Simulation summary

cotunnite-type SnCl2 (space group Pnma), +4.5% biaxial strain in the (100) plane | rev-vdW-DF2 | d_max from Sn to its first coordination shell: 3.450 Å | lattice strain perpendicular to the (100) planes: -3.583 %
Sr2RuSnO6 (space group C2/m), +1% uniaxial strain along [001] | DFT (PBE) | d_max from Sn to its first coordination shell: 2.102 Å | average lateral strain: -0.326 %
SnGa8GeO16 (space group P-1), -3% isotropic strain within the (010) plane | r2SCAN meta-GGA | d_max from Sn to its first coordination shell: 2.059 Å | lattice strain perpendicular to the (010) planes: 3.761 %
ordered SnS1.25Se0.75 (space group Cm), -1.6% axial strain in the [100] direction | DFT (PBEsol) | d_max from Sn to its first coordination shell: 2.712 Å | average lateral strain: 0.397 %
Sn2ScSrSi2 (space group Amm2), -1.5% isotropic strain within the (001) plane | DFT (PBEsol) | d_max from Sn to its first coordination shell: 3.622 Å | lattice strain perpendicular to the (001) planes: 1.372 %
SnCa2TeO6 (space group C2/m), +1% isotropic strain within the (001) plane | DFT (PBE) | d_max from Sn to its first coordination shell: 2.136 Å | lattice strain perpendicular to the (001) planes: -0.883 %
SnS (space group Pnma), -1% axial strain in the [001] direction | DFT (PBEsol) | d_max from Sn to its first coordination shell: 2.684 Å | average lateral strain: 0.313 %
Sn2In2CuAg3 (space group Pm), +1.6% isotropic strain within the (100) plane | DFT (PBE) | d_max from Sn to its first coordination shell: 3.766 Å | lattice strain perpendicular to the (100) planes: -2.024 %
SnPb2SiGe4 (space group Amm2), -0.75% biaxial strain in the (010) plane | r2SCAN meta-GGA | d_max from Sn to its first coordination shell: 2.660 Å | lattice strain perpendicular to the (010) planes: 0.444 %
SnTiMoTe6 (space group Cm), +0.5% biaxial strain in the (001) plane | rev-vdW-DF2 | d_max from Sn to its first coordination shell: 3.045 Å | lattice strain perpendicular to the (001) planes: -0.143 %
SnPbSTe (space group C2/m), -0.5% axial strain in the [010] direction | DFT (PBE) | d_max from Sn to its first coordination shell: 3.221 Å | average lateral strain: 0.145 %
Sn5S2Se2Te (space group Imm2), -1.5% isotropic strain within the (010) plane | DFT (PBEsol) | d_max from Sn to its first coordination shell: 3.068 Å | lattice strain perpendicular to the (010) planes: 0.260 %
SnSi5 (space group Imm2), -1% isotropic strain within the (001) plane | DFT (PBEsol) | d_max from Sn to its first coordination shell: 2.581 Å | lattice strain perpendicular to the (001) planes: 0.822 %
beta-SnF2 (space group P212121), +2% uniaxial strain along [100] | rev-vdW-DF2 | d_max from Sn to its first coordination shell: 2.371 Å | average lateral strain: -0.493 %
AgCuAu2Sn2 (space group Immm), -2% biaxial strain in the (010) plane | DFT (PBE) | d_max from Sn to its first coordination shell: 3.113 Å | lattice strain perpendicular to the (010) planes: 2.656 %
SnIn6 (space group C2/m), +0.75% isotropic strain within the (001) plane | DFT (PBEsol) | d_max from Sn to its first coordination shell: 3.434 Å | lattice strain perpendicular to the (001) planes: -0.535 %
SnCd3Pt3Sb (space group Pm), -1% isotropic strain within the (100) plane | DFT (PBE) | d_max from Sn to its first coordination shell: 2.768 Å | lattice strain perpendicular to the (100) planes: 1.233 %
SnTi3O8 (space group C2/m), +1.2% isotropic strain within the (001) plane | DFT-LDA | d_max from Sn to its first coordination shell: 2.057 Å | lattice strain perpendicular to the (001) planes: -1.570 %
Sn3SeTe2 (space group C2/m), +1.6% uniaxial strain along [010] | r2SCAN meta-GGA | d_max from Sn to its first coordination shell: 3.223 Å | average lateral strain: -0.463 %
KScSn2O6 (space group Pmm2), -0.75% biaxial strain in the (010) plane | DFT (PBE) | d_max from Sn to its first coordination shell: 2.131 Å | lattice strain perpendicular to the (010) planes: 0.436 %
ordered Si0.5Ge0.125Sn0.375 (space group Cm), -1.5% isotropic strain within the (001) plane | r2SCAN meta-GGA | d_max from Sn to its first coordination shell: 2.701 Å | lattice strain perpendicular to the (001) planes: 1.128 %
ordered Sn0.5Ge0.5 (space group Pmma), -0.8% axial strain in the [100] direction | DFT (PBEsol) | d_max from Sn to its first coordination shell: 2.776 Å | average lateral strain: 0.230 %
Cd2Sn2Se3Te (space group Pmmm), +2.25% isotropic strain within the (001) plane | DFT (PBE) | d_max from Sn to its first coordination shell: 3.105 Å | lattice strain perpendicular to the (001) planes: -2.014 %
ordered Sn0.125Si0.875C (space group Pm), -0.75% isotropic strain within the (001) plane | DFT (PBE) | d_max from Sn to its first coordination shell: 2.132 Å | lattice strain perpendicular to the (001) planes: 0.175 %
Sn3S2Se4 (space group C2/m), +0.5% biaxial strain in the (100) plane | PBE+D3(BJ) | d_max from Sn to its first coordination shell: 2.728 Å | lattice strain perpendicular to the (100) planes: -0.509 %
Sn2MgGeO4 (space group Cm), pressure: 0.5 GPa | rev-vdW-DF2 | d_max from Sn to its first coordination shell: 2.358 Å | ΔV/V: -1.335 %
orthorhombic SnAg3, +1.5% isotropic strain within the (001) plane | DFT (PBE) | d_max from Sn to its first coordination shell: 3.090 Å | lattice strain perpendicular to the (001) planes: -1.712 %
ordered Sn0.625Si0.375 (space group P1), -2.4% isotropic strain within the (001) plane | DFT (PBEsol) | d_max from Sn to its first coordination shell: 3.053 Å | lattice strain perpendicular to the (001) planes: 2.182 %
PtSnTe4 (space group P2/m), +1% axial strain in the [010] direction | PBE+D3(BJ) | d_max from Sn to its first coordination shell: 2.996 Å | average lateral strain: -0.339 %
Sn4SSe3 (space group Pm), -1% uniaxial strain along [001] | rev-vdW-DF2 | d_max from Sn to its first coordination shell: 2.815 Å | average lateral strain: 0.216 %
GeSiCSn (space group Pmm2), pressure: 10 GPa | DFT (PBEsol) | d_max from Sn to its first coordination shell: 2.188 Å | ΔV/V: -8.889 %
ZnSnS2 (space group Pm), +1% axial strain in the [100] direction | rVV10 | d_max from Sn to its first coordination shell: 2.697 Å | average lateral strain: -0.165 %